r²SCAN predicts that AlHf5Pb2 (space group No. 140) has a theoretical density of 12.87 g/cm³, an E_compound − E_competing phases of -29 meV/atom, an energy of cohesion of 5.39 eV per atom and a N(EF) of 0.78 per eV per atom.

r²SCAN gives InRbTe2 (space group No. 140) a theoretical density of 5.05 g/cm³, an E_compound − E_competing phases of -65 meV/atom and an energy of cohesion of 2.82 eV per atom.

r2SCAN+U gives SmMn2O5 (space group Pbam) (remark: 4f moments left out) a largest atom-resolved magnetic moment of 3.28 Bohr magnetons, a net magnetization of 0.00 T and an energy change from FM to the most stable non-FM ordering of -5 meV per magnetic atom.

r²SCAN gives O48Ru15Y16Zn (space group No. 2) an elastic shear modulus of 71 GPa and an elastic modulus (E) of 190 GPa.

r2SCAN+U gives K2MnO7V2 (space group No. 113) a magnetic moment per atom of 0.00 Bohr magnetons per atom.

r2SCAN+rVV10 gives CuZn2GaTe4 (space group I-42m) a computed direct gap Eg^dir of 1.18 eV.

r²SCAN gives N3Y2Zr2 (space group No. 166) (remark: the magnetic order is undecided) a magnetic moment per atom of 0.04 Bohr magnetons per atom.

RPBE predicts that the (203) surface of Ag4ZnGa (space group Pnma) has a γ_surf of 0.62 J/m2.

RPBE gives the (001) surface of Cu2CdSnTe4 (space group I-42m) (remark: relaxed again to a volume 9% larger than its try's) an adsorption energy of OH calculated with the RPBE functional of 1.28 eV, an adsorption energy of OOH calculated with the RPBE functional of 4.38 eV and a ΔE_OH* − ΔE_OOH* calculated with RPBE of -3.107 eV.

r2SCAN+rVV10 gives BaGa3Ir (space group No. 107) a compression modulus of 70 GPa.

G0W0@r2SCAN, with the vacuum from r2SCAN predicts that the (3-2-12) surface of B6O18ScSr6Y (space group No. 148) has a depth of the G0W0 quasiparticle conduction band edge below the vacuum level of 0.05 eV and a G0W0 ionization potential of the most stable surface of 8.11 eV.

HSE06+D3 gives Ga4GeSb2Te (space group No. 121) a computed direct gap Eg^dir of 1.07 eV, a computed band-gap energy (incl. SOC) of 0.74 eV, a theoretical density of 5.63 g/cm³ and an E_compound − E_competing phases of 7 meV/atom.

r2SCAN+U gives Mo2O8RbV (space group No. 164) an atomic volume of 17.6 Å³ per atom.

r²SCAN predicts that the (111) surface of Ir7La (space group No. 225) (slab: large) has a ΔE_H2O* (r2SCAN) of -0.75 eV, a ΔE_NH3* (r2SCAN) of -1.23 eV and an adsorption energy of H2O relative to that of NH3 at the r²SCAN level of 0.48 eV.

r²SCAN gives the (10-14) surface of S2ScY (space group No. 166) a γ_surf of 0.62 J/m2.

r2SCAN+rVV10 gives Hf6NO (space group No. 148) a compression modulus of 163 GPa.